[r2SCAN+D3(BJ)] Li2PdSb [F-43m], neutral Li-on-Sb antisite, 32-atom cell: density of electronic states g(E) within roughly 0.4 eV on either side of the Fermi level = 0.294 states/eV per atom
[r²SCAN] LaB4C4 [No. 187]: density of electronic states g(E) within roughly 0.4 eV on either side of the Fermi level = 0.326 states/eV per atom
[GGA-PBEsol] CoLa2Si [No. 160], neutral silicon self-interstitial, 28-atom supercell: density of electronic states g(E) within roughly 0.4 eV on either side of the Fermi level = 1.141 states/eV per atom
[optB88-vdW] Sr2AgGa4Ge3 [C222], Si substituting for Ga (site 2 of 3), 1 in 12: density of electronic states g(E) within roughly 0.4 eV on either side of the Fermi level = 0.341 states/eV per atom
[GGA-PBEsol] MnCo2CuN [P2/m], Ni substituting for Cu, 1 in 6: density of electronic states g(E) within roughly 0.4 eV on either side of the Fermi level = 0.950 states/eV per atom, spin polarization P close to the Fermi level = -21.48 %, total spin magnetic moment of the cell = 26.84 μ_B, maximum site-projected spin moment = 2.169 μ_B
[HSE12s] ScCu9In2 [C2/m], neutral Cu vacancy (site 3 of 3), 36-atom cell: density of electronic states g(E) within roughly 0.4 eV on either side of the Fermi level = 0.392 states/eV per atom
[HISS] SnMnFe2N [No. 123], copper substitutional on iron, sublattice concentration 1/12 (remark: doubtful: the cell isn't fully relaxed): density of electronic states g(E) within roughly 0.4 eV on either side of the Fermi level = 0.207 states/eV per atom, spin polarization P close to the Fermi level = 50.70 %, total spin magnetic moment of the cell = 54.9 μ_B, maximum site-projected spin moment = 3.876 μ_B
[HISS] SnHfS2Te2 [No. 156], neutral tellurium antisite on the tin site (next to 6 Te), 36-atom supercell: density of electronic states g(E) within roughly 0.4 eV on either side of the Fermi level = 0.201 states/eV per atom
[SCAN+rVV10] Cr3Si-type Mo3Si, antimony substitutional on silicon, sublattice concentration 1/8: density of electronic states g(E) within roughly 0.4 eV on either side of the Fermi level = 0.471 states/eV per atom
[r²SCAN] Hf2GeSb [No. 160], neutral germanium-site vacancy, 28-atom supercell: density of electronic states g(E) within roughly 0.4 eV on either side of the Fermi level = 0.481 states/eV per atom
[r2SCAN+SOC] TiSi4TaC6 [P3m1]: density of electronic states g(E) within roughly 0.4 eV on either side of the Fermi level = 0.164 states/eV per atom
[MS-B86bl] ScHfAs [No. 25]: density of electronic states g(E) within roughly 0.4 eV on either side of the Fermi level = 0.688 states/eV per atom
[vdW-DF-cx] Ta4W5 [I4/mmm], V substituting for W (next to 8 W), 1 in 15: density of electronic states g(E) within roughly 0.4 eV on either side of the Fermi level = 0.743 states/eV per atom
[HSE] Z-phase CrNbN, vanadium substitutional on niobium, with 12.5% vanadium: density of electronic states g(E) within roughly 0.4 eV on either side of the Fermi level = 0.296 states/eV per atom
[GGA-PBEsol] SnLa3O3 [No. 2], sulfur substitutional on oxygen (site 3 of 3), sublattice concentration 1/12 (remark: doubtful): density of electronic states g(E) within roughly 0.4 eV on either side of the Fermi level = 0.240 states/eV per atom
[HSE12s] Zn2Ir4ZrHf [No. 123], titanium substitutional on zirconium, sublattice concentration 1/4 (remark: doubtful): density of electronic states g(E) within roughly 0.4 eV on either side of the Fermi level = 0.091 states/eV per atom
[GGA-PBEsol] paramontroseite VO2, ruthenium substitutional on vanadium, with 25% ruthenium: density of electronic states g(E) within roughly 0.4 eV on either side of the Fermi level = 0.572 states/eV per atom, spin polarization P close to the Fermi level = 43.69 %, total spin magnetic moment of the cell = 1.626 μ_B, maximum site-projected spin moment = 0.735 μ_B
[r2SCAN-L] ScSbSeTe2 [C2/m], neutral Se vacancy (next to 6 Sc), 30-atom cell: density of electronic states g(E) within roughly 0.4 eV on either side of the Fermi level = 0.269 states/eV per atom
[OFR2] Ga2MgSr2As4 [No. 12]: density of electronic states g(E) within roughly 0.4 eV on either side of the Fermi level = 0.142 states/eV per atom
[GGA-PBEsol] A15 RhCr3, hafnium substitutional on rhodium, with 12.5% hafnium: density of electronic states g(E) within roughly 0.4 eV on either side of the Fermi level = 1.319 states/eV per atom, spin polarization P close to the Fermi level = 0.72 %
[HSE] In2YBa [No. 123]: density of electronic states g(E) within roughly 0.4 eV on either side of the Fermi level = 0.535 states/eV per atom
[GGA-PBEsol] GaZnTi2 [No. 123], lithium substitutional on gallium, sublattice concentration 1/8: density of electronic states g(E) within roughly 0.4 eV on either side of the Fermi level = 0.893 states/eV per atom
[r2SCAN+SOC] Ta2W3 [R-3m]: density of electronic states g(E) within roughly 0.4 eV on either side of the Fermi level = 0.486 states/eV per atom
[r2SCAN+rVV10] SnPtRhSc [No. 119], silver substitutional on rhodium, sublattice concentration 1/8: density of electronic states g(E) within roughly 0.4 eV on either side of the Fermi level = 0.466 states/eV per atom
[r²SCAN] V2TaTiO6 [No. 146]: density of electronic states g(E) within roughly 0.4 eV on either side of the Fermi level = 0.329 states/eV per atom, spin polarization P close to the Fermi level = -23.13 %, maximum site-projected spin moment = 2.156 μ_B
[HISS] SnLa3Sb2 [No. 71], neutral oxygen interstitial defect, 30-atom supercell: density of electronic states g(E) within roughly 0.4 eV on either side of the Fermi level = 0.419 states/eV per atom
[optPBE-vdW] ZnIn2 [Fm-3m] (remark: doubtful): density of electronic states g(E) within roughly 0.4 eV on either side of the Fermi level = 0.328 states/eV per atom
[vdW-DF-C09] NiSi2 [No. 225], rhenium substitutional on silicon, sublattice concentration 1/32: density of electronic states g(E) within roughly 0.4 eV on either side of the Fermi level = 0.332 states/eV per atom
[TM] Al2Ir3Mn [No. 123], neutral manganese-site vacancy, 24-atom supercell: density of electronic states g(E) within roughly 0.4 eV on either side of the Fermi level = 0.427 states/eV per atom, spin polarization P close to the Fermi level = 18.94 %, total spin magnetic moment of the cell = 3.266 μ_B, maximum site-projected spin moment = 3.496 μ_B
[HISS] Nb2GaC MAX phase [P63/mmc], Se substituting for C, 1 in 8: density of electronic states g(E) within roughly 0.4 eV on either side of the Fermi level = 0.372 states/eV per atom
[vdW-DF2] HfTa2NbC4 [Pmm2], neutral Ta vacancy (site 1 of 2), 32-atom cell (remark: doubtful): density of electronic states g(E) within roughly 0.4 eV on either side of the Fermi level = 0.273 states/eV per atom
[r2SCAN+rVV10] MoZrSeTe3 [No. 156]: density of electronic states g(E) within roughly 0.4 eV on either side of the Fermi level = 0.320 states/eV per atom